First-principles data

orthorhombic Hf3Cu4Si4 (Immm) (r²SCAN geometry, a < b < c setting) was studied in PBEsol + Boltzmann transport with a constant mean free path (remark: the same calculation in r2SCAN missed its lab check), where its ordinary weak-field Hall coefficient at 295 K (negative if electron-like) (field along a) equals -1.14 ×10⁻¹⁰ m³/C, its ordinary weak-field Hall coefficient at 295 K (negative if electron-like) (field along b) equals 2.70 ×10⁻¹⁰ m³/C, its ordinary weak-field Hall coefficient at 295 K (negative if electron-like) (field along c) equals 5.86 ×10⁻¹⁰ m³/C and its ordinary weak-field Hall coefficient at 295 K (negative if electron-like) (averaged over directions) equals 2.47 ×10⁻¹⁰ m³/C.
The reaction O-H* + MoCl5 → O-MoCl4* + HCl at a full inhibitor layer of methanesulfonic acid (bound by MeSO3H + OH* → CH3SO3* + H2O; 3.4 per nm²) on amorphous SiO2 with 4.1 OH/nm² (simulation cell cross-section 1.45 nm²) was studied in rev-vdW-DF2//r2SCAN+rVV10 (remark: not checked against measurements; one patch of a glass that a learned potential made; the slab has a lower form), where its reaction energy (from the separated reactants to the adsorbed products) equals 1.78 eV and its reaction energy (from the separated reactants to the separated products) equals 1.30 eV.
gaseous Ni(dmamp)2 (name: bis(1-dimethylamino-2-methyl-2-propoxo)nickel) was studied in ωB97X-D3(BJ), where its Hirshfeld charge on the Ni atom equals 0.16 e and its Hirshfeld charge on each 1-dimethylamino-2-methyl-2-propoxo ligand equals -0.08 e.
the reaction TiBr* → Ti* + Br* on Si-terminated C54-TiSi2(111) precovered with 8.8 Si per nm² (cell cross-section 1.36 nm^2) was studied in harmonic transition-state theory on r2SCAN+rVV10//rev-vdW-DF2 (remark: the same calculation in rev-vdW-DF2 missed its lab check on clean surfaces' barriers), where its log10 of the forward rate constant in s⁻¹ (200 °C) equals 1.1, its log10 of the forward rate constant in s⁻¹ (300 °C) equals 3.1, its log10 of the forward rate constant in s⁻¹ (400 °C) equals 4.4 and its log10 of the backward rate constant in s⁻¹ (300 °C, per site at unit coverages) equals 10.2.
the loss of one H atom from adsorbed CCH2CH2C to the Ir(111) surface, leaving CCH2CHC* and H* was studied in harmonic transition-state theory on r2SCAN+rVV10//rev-vdW-DF2 (remark: the same calculation in rev-vdW-DF2 missed its lab check on barriers), where its log10 of the forward rate constant in s⁻¹ (200 °C) equals 4.4, its log10 of the forward rate constant in s⁻¹ (300 °C) equals 5.9, its log10 of the forward rate constant in s⁻¹ (400 °C) equals 6.9 and its log10 of the backward rate constant in s⁻¹ (300 °C, per site at unit coverages) equals 6.3.
A full inhibitor layer of butanoic acid (bound by nPrCOOH → C4H7O* + O* + ½ H2) on pristine Mo(110) (1.54 nm² supercell, coverage of 3.9 molecules/nm²) was studied in r2SCAN+rVV10 (remark: this method missed its lab check on layers' densities and losses; the first product reacted further), where its mean reaction energy per molecule equals -3.62 eV and its reaction energy of putting back the most weakly held molecule equals -2.83 eV.
A C atom (in C6H16NSi; bonded to H, N and 2 C; one of 2 alike) of reacted SiH3(NiPr2) (split into C6H16NSi (on O) and H (on Hf)) on bare monoclinic HfO2(-111) (coverage 0.76 per nm²) was studied in r2SCAN ΔSCF on r2SCAN+rVV10 geometries (remark: its lab check passed, but had no case like this; other products may be lower), where its core-level C 1s binding energy (from the vacuum level of the adsorbate-free surface, calibrated to one measured line) equals 291.13 eV.
Within r2SCAN+rVV10, AlN in the NaCl (B1) structure containing 12.5% calcium and 12.5% hafnium on the metal sites (zero external stress, random alloy modelled by one Al36Ca6Hf6N48 SQS) (remark: this method missed its lab check) is found to have an energy relative to the wurtzite phase of 241.0 meV per formula unit.
Within r2SCAN+rVV10//rev-vdW-DF2, the NH2* + O* → NH* + OH* step on the (10-11) surface of Ru (remark: not checked against measurements) is found to have a reaction energy (each species adsorbed separately) of -0.13 eV.
Within DFT (r2SCAN), a Pd_Si center in beta-trisilicon tetranitride (total magnetic moment 3 μB for q = -1 and 2 μB for q = -2) (remark: the spin is unsure; from an extrapolated curve; such barriers missed their lab check, and real ones can be far lower) is found to have a classical capture barrier from the configuration-coordinate curves (electron capture at charge -1) of 1.84 eV and a classical capture barrier from the configuration-coordinate curves (hole capture at charge -2) of 1.03 eV.
Within optB88-vdW//rev-vdW-DF2, the Al(C2H5)3F + TiF3 → Al(C2H5)2F + Ti(C2H5)F3 reaction with all species adsorbed on Al-terminated Al3Ti(110) (remark: this method puts whole depositions too far uphill) is found to have a reaction energy (each species adsorbed separately) of -0.69 eV.
the removal of one hydrogen atom from an isolated HCS molecule to leave CS was studied in ωB97M-V//ωB97X-D3(BJ) (remark: not checked against measurements), where its bond dissociation energy at 0 K equals 2.15 eV.
Within transition-state theory on rev-vdW-DF2//r2SCAN+rVV10, the reaction [C6H5N]H* + Mo(NtBu)2(NMe2)2 → [C6H5N]Mo(NtBu)2(NMe2)* + HNMe2 (Mo(NtBu)2(NMe2)2 = bis(tert-butylimido)bis(dimethylamido)molybdenum) at a full inhibitor layer of aniline (bound by aniline + OH* → C6H6N* + H2O; 4.5 per nm²), less one molecule per cell, on amorphous Al2O3 with 7.2 OH/nm² (1.11 nm² supercell, gas pressure 10 Pa) (remark: not checked against measurements; crowded by its periodic images; one patch of a glass that a learned potential made; the slab has a lower form; with estimated vibrations) is found to have a Arrhenius activation energy of the reaction from the adsorbed state (250 °C) of 2.86 eV and a log10 of the rate constant of the reaction from the adsorbed state in s⁻¹ (250 °C) of -17.4.
An O atom (bonded to 1 Ga and 2 Zn at 1.77 to 1.97 Å) in amorphous indium gallium zinc oxide with an atomic ratio of In:Ga:Zn = 2:1:3 (undefected host, quenched structure no. 2) was studied in LAK on r2SCAN geometries (remark: such values missed their lab check; a learned potential made the glass), where its quadrupole coupling C_Q of ¹⁷O equals 4.30 MHz.
Within CCSD(T)//ωB97X-D3(BJ), the gas-phase electron–CF3CN collision process yielding the CF2CN⁺ fragment ion, a neutral F atom and 2 free electrons (parent molecule: trifluoroacetonitrile) is found to have a thermochemical threshold energy at 0 K of 14.54 eV.
Within B3LYP-D4/C-PCM with no outer waters, HfF(OH)(H2O)5²⁺ (aq) (distorted pentagonal bipyramidal, singlet) is found to have a highest harmonic wavenumber of 3838 cm-1.
Within scalar-relativistic r2SCAN, a free pair of neutral rhodium and hafnium atoms (in the lowest electronic state located) is found to have a highest occupied orbital energy (0.35 Å apart) of -3.97 eV, a highest occupied orbital energy (0.4 Å apart) of -2.51 eV, a highest occupied orbital energy (0.45 Å apart) of -3.25 eV, a highest occupied orbital energy (0.5 Å apart) of -3.35 eV, a highest occupied orbital energy (0.6 Å apart) of -3.25 eV and a highest occupied orbital energy (0.7 Å apart) of -3.70 eV.
Within transition-state theory on r2SCAN+rVV10, the reaction O-H* + Ru(tmm)(CO)3 → O-Ru(CO)3(tmm·H)* (Ru(tmm)(CO)3 = tricarbonyl(trimethylenemethane)ruthenium) at a full inhibitor layer of bis(dimethylamino)dimethylsilane (bound by SiMe2(NMe2)2 + H* → SiC4H12N* + C2H7N; 2.0 per nm²) on amorphous TiO2 with 4.1 OH per nm² (1.46 nm² cell, gas at 10 Pa) (remark: not checked against measurements; an unconfirmed saddle; one patch of a glass that a learned potential made; with estimated vibrations) is found to have a Arrhenius activation energy of the reaction from the adsorbed state (250 °C) of 1.41 eV, a log10 of the prefactor of the reaction from the adsorbed state in s⁻¹ (250 °C) of 12.5, a log10 of the rate constant of the reaction from the adsorbed state in s⁻¹ (250 °C) of -1.1, a log10 of the reverse rate constant in s⁻¹ (250 °C) of 2.4 and a log10 of the forward rate per site in s⁻¹, ignoring the reverse reaction (250 °C) of -9.6.
Within ωB97M-V//r2SCAN+rVV10, the reaction Al(CH3)2* + F* + Al(CH3)3(g) → Al(CH3)3* + AlF(CH3)2(g) at a top Al atom (originally bonded to 5 F) on amorphous AlF3 (1.39 nm² cell) (remark: not checked against measurements; a state may be metastable; one site of one small amorphous model) is found to have a reaction energy of the ligand's uptake of 0.82 eV.
the surface reaction (CH3)3CN(ad) → CH3C(CH3)N(ad) + CH3(ad) on Si-terminated MoSi2(10-11) (hexagonal phase) was studied in harmonic transition-state theory on rev-vdW-DF2 (remark: this method missed its lab check on barriers), where its log10 of the forward rate constant in s⁻¹ (200 °C) equals -7.2, its log10 of the forward rate constant in s⁻¹ (300 °C) equals -3.6, its log10 of the forward rate constant in s⁻¹ (400 °C) equals -1.0 and its log10 of the backward rate constant in s⁻¹ (300 °C, per site at unit coverages) equals -7.9.
Ni/Si-terminated NiSi(111) with adsorbed cyclo-C(CHCH3)CHCHCHCH was studied in detailed balance with unit sticking on RPBE//rev-vdW-DF2 (remark: the same calculation in rev-vdW-DF2 missed its lab check on binding energies), where its log10 of the desorption rate constant in s⁻¹ (200 °C) equals 9.4, its log10 of the desorption rate constant in s⁻¹ (300 °C) equals 11.1 and its log10 of the desorption rate constant in s⁻¹ (400 °C) equals 12.2.
Within a collision-limit estimate on ωB97M-V//PBE0-D3(BJ), the gas-phase reaction Ga(dmamp)3 → Ga(dmamp)2 + dmamp (dmamp: 1-dimethylamino-2-methyl-2-propoxo) (remark: not checked against measurements) is found to have a log10 of an upper bound on the high-pressure rate constant in s⁻¹ (200 °C) of -22.0, a log10 of an upper bound on the high-pressure rate constant in s⁻¹ (300 °C) of -14.2 and a log10 of an upper bound on the high-pressure rate constant in s⁻¹ (400 °C) of -8.8.
Within RPBE ΔSCF on r2SCAN+rVV10 geometries, a surface W atom (bonded to 10 W, and to Hf of the adsorbate; 0.2 Å below the adsorbate-free surface's top heavy atom) beside intact adsorbed HfBr4 on bare W(110) surface (areal coverage of 0.88 per square nanometer) (remark: its lab check passed, but had no case like this; at best metastable, as a reacted form is lower) is found to have a core-level W 4f7/2 binding energy (from the Fermi level, calibrated to one measured line) of 30.60 eV and a core-level W 4f7/2 binding-energy shift (relative to the substrate's own line) of -0.79 eV.
Within HSE06 + Boltzmann transport with a constant mean free path, orthorhombic TiRuSi (Ima2) (r2SCAN-relaxed structure, c < a < b) (remark: not checked against measurements) is found to have a transverse orbital magnetoresistance Δρ/ρ (averaged over three axes, with field times mean free path at 100 T nm) of 1.7 %, a transverse orbital magnetoresistance Δρ/ρ (averaged over three axes, with field times mean free path at 1000 T nm) of 42 %, a longitudinal orbital magnetoresistance Δρ/ρ (averaged over three axes, with field times mean free path at 100 T nm) of 0.50 % and a longitudinal orbital magnetoresistance Δρ/ρ (averaged over three axes, with field times mean free path at 1000 T nm) of 9.2 %.